DFT results

Within B2GP-PLYP-D3(BJ)//ωB97X-D3(BJ), gaseous ZrFCl (name: chlorofluorozirconium) (remark: not checked against measurements; spin-contaminated) is found to have an EA_v of 1.11 eV. Within PBE0-D3(BJ)//ωB97X-D3(BJ), gaseous RuO3 (name: ruthenium trioxide) (remark: not checked against measurements) is found to have an EA_v of 2.78 eV and an EA_ad of 3.14 eV. Within r2SCAN-D4//ωB97X-D3(BJ), gaseous SiOF2 (name: difluorooxosilicon) (remark: not checked against measurements) is found to have an EA_v of 0.60 eV, an EA_ad of 1.68 eV and an anion VDE of 2.85 eV. gaseous CuF(dmap) (name: (1-dimethylamino-2-propoxo)fluorocopper) was studied in r2SCAN-D4//ωB97X-D3(BJ) (remark: not checked against measurements; the double hybrid and the other functionals disagree), where its EA_v equals 1.10 eV and its anion VDE equals 2.28 eV. Within CCSD(T)//ωB97X-D3(BJ), gaseous LaBr2 (name: lanthanum dibromide) (remark: not checked against measurements; spin-contaminated) is found to have an EA_v of 1.40 eV. gaseous Ru(C2H4) (name: (ethylene)ruthenium) was studied in ωB97M-V//ωB97X-D3(BJ) (remark: not checked against measurements; spin-contaminated), where its EA_v equals 0.36 eV, its EA_ad equals 0.38 eV and its anion VDE equals 0.37 eV. Within CCSD(T)//ωB97X-D3(BJ), gaseous CClBr (name: bromochloromethylene) (remark: not checked against measurements) is found to have an EA_v of 1.35 eV, an EA_ad of 1.75 eV and an anion VDE of 2.03 eV. gaseous MnI (name: manganese monoiodide) was studied in ωB97M-V//ωB97X-D3(BJ) (remark: not checked against measurements; probably a little low, as the bonds to iodine come out too short), where its EA_v equals 1.58 eV and its anion VDE equals 1.94 eV. Within B2GP-PLYP-D3(BJ)//ωB97X-D3(BJ), gaseous TiCl(NH2)2 (name: diamidochlorotitanium) (remark: not checked against measurements; spin-contaminated; an electronic state is unsure) is found to have an EA_v of -0.01 eV. Within B2GP-PLYP-D3(BJ)//ωB97X-D3(BJ), gaseous PtH (name: platinum monohydride) (remark: not checked against measurements; includes a large, rough spin-orbit shift) is found to have an EA_v of 1.46 eV, an EA_ad of 1.46 eV and an anion VDE of 1.46 eV. Within PBE0-D3(BJ)//ωB97X-D3(BJ), gaseous GeBr2I2 (name: dibromodiiodogermane) (remark: not checked against measurements; probably a little low, as the bonds to iodine come out too short) is found to have an EA_v of 1.67 eV and an anion VDE of 3.26 eV. gaseous AlCl2Br (name: bromodichloroaluminium) was studied in r2SCAN-D4//ωB97X-D3(BJ) (remark: not checked against measurements), where its EA_v equals 0.20 eV, its EA_ad equals 1.53 eV and its anion VDE equals 2.71 eV. gaseous Ru(CO)(PH3) (name: carbonyl(phosphine)ruthenium) was studied in B2GP-PLYP-D3(BJ)//ωB97X-D3(BJ) (remark: not checked against measurements; a ground state's spin is unsure; spin-contaminated), where its EA_v equals 0.69 eV. gaseous Mo(O2CH)2 (name: bis(formato)molybdenum) was studied in CCSD(T)//ωB97X-D3(BJ) (remark: not checked against measurements; spin-contaminated), where its EA_v equals 0.43 eV. gaseous BCl2I (name: dichloroiodoborane) was studied in r2SCAN-D4//ωB97X-D3(BJ) (remark: not checked against measurements), where its EA_v equals 0.39 eV, its EA_ad equals 0.98 eV and its anion VDE equals 1.97 eV. gaseous InF2I (name: difluoroiodoindium) was studied in r2SCAN-D4//ωB97X-D3(BJ) (remark: not checked against measurements; probably a little low, as the bonds to iodine come out too short), where its EA_v equals 1.32 eV and its anion VDE equals 3.32 eV. Within PBE0-D3(BJ)//ωB97X-D3(BJ), gaseous NiBr2 (name: nickel dibromide) (remark: not checked against measurements; not a one-electron transition, so may not be a spectrum's first strong band) is found to have an EA_v of 2.90 eV and an anion VDE of 3.06 eV. Within PBE0-D3(BJ)//ωB97X-D3(BJ), gaseous BH2Br (name: bromoborane) (remark: not checked against measurements) is found to have an EA_v of 0.17 eV, an EA_ad of 0.38 eV and an anion VDE of 0.92 eV. Within B2GP-PLYP-D3(BJ)//ωB97X-D3(BJ), gaseous FeBr2(CO)2 (name: dibromodicarbonyliron) (remark: not checked against measurements; spin-contaminated) is found to have an EA_v of 1.67 eV, an EA_ad of 2.50 eV and an anion VDE of 3.00 eV. gaseous MoCl5(NHtBu) (name: (tert-butylamido)pentachloromolybdenum) was studied in ωB97M-V//ωB97X-D3(BJ) (remark: not checked against measurements; far from the other functionals; the neutral has a lower form), where its EA_v equals 4.20 eV and its AEA (anion consists of loosely bound fragments) equals 5.37 eV. gaseous AlFBr2 (name: dibromofluoroaluminium) was studied in r2SCAN-D4//ωB97X-D3(BJ) (remark: not checked against measurements), where its EA_v equals 0.29 eV, its EA_ad equals 1.50 eV and its anion VDE equals 2.66 eV. Within ωB97M-V//ωB97X-D3(BJ), gaseous CrO2Br (name: bromodioxochromium) (remark: not checked against measurements) is found to have an EA_v of 3.29 eV and an EA_ad of 3.69 eV. gaseous CoBr3 (name: cobalt tribromide) was studied in B2GP-PLYP-D3(BJ)//ωB97X-D3(BJ) (remark: not checked against measurements; not a one-electron transition, so may not be a spectrum's first strong band), where its EA_v equals 4.11 eV and its anion VDE equals 4.75 eV. gaseous MoI2 (name: molybdenum diiodide) was studied in CCSD(T)//ωB97X-D3(BJ) (remark: not checked against measurements; probably a little low, as the bonds to iodine come out too short), where its EA_v equals 2.19 eV and its anion VDE equals 2.90 eV. Within CCSD(T)//ωB97X-D3(BJ), gaseous MoOI2 (name: diiodooxomolybdenum) (remark: not checked against measurements; probably a little low, as the bonds to iodine come out too short) is found to have an EA_v of 2.21 eV and an anion VDE of 2.33 eV. gaseous TiMeF2 (name: difluoro(methyl)titanium) was studied in CCSD(T)//ωB97X-D3(BJ) (remark: not checked against measurements; spin-contaminated), where its EA_v equals 0.67 eV. Within r2SCAN-D4//ωB97X-D3(BJ), gaseous Si3Cl8 (name: octachlorotrisilane) (remark: not checked against measurements) is found to have an EA_v of 0.61 eV and an anion VDE of 2.83 eV. gaseous IrF5 (name: iridium pentafluoride) was studied in B2GP-PLYP-D3(BJ)//ωB97X-D3(BJ) (remark: not checked against measurements), where its EA_v equals 4.44 eV, its EA_ad equals 4.90 eV and its anion VDE equals 5.19 eV. gaseous RuI2(CO)3 (name: tricarbonyldiiodoruthenium) was studied in B2GP-PLYP-D3(BJ)//ωB97X-D3(BJ) (remark: not checked against measurements; probably a little low, as the bonds to iodine come out too short), where its EA_v equals 2.53 eV and its anion VDE equals 3.18 eV. Within CCSD(T)//ωB97X-D3(BJ), gaseous CoClBr2 (name: dibromochlorocobalt) (remark: not checked against measurements; not a one-electron transition, so may not be a spectrum's first strong band) is found to have an EA_v of 4.13 eV and an anion VDE of 4.83 eV. Within B2GP-PLYP-D3(BJ)//ωB97X-D3(BJ), gaseous Mo(CO)2(CNMe) (name: dicarbonyl(methyl isocyanide)molybdenum) (remark: not checked against measurements) is found to have an EA_v of 0.78 eV, an EA_ad of 1.06 eV and an anion VDE of 1.13 eV. gaseous LuI3 (name: lutetium triiodide) was studied in PBE0-D3(BJ)//ωB97X-D3(BJ) (remark: not checked against measurements; probably a little low, as the bonds to iodine come out too short), where its EA_v equals 1.60 eV and its anion VDE equals 1.83 eV.